DFT results

Calculations on Ta3VSe8 (R-3m, #166) with r²SCAN+rVV10 yield a ΔH_f of -0.92 eV/atom.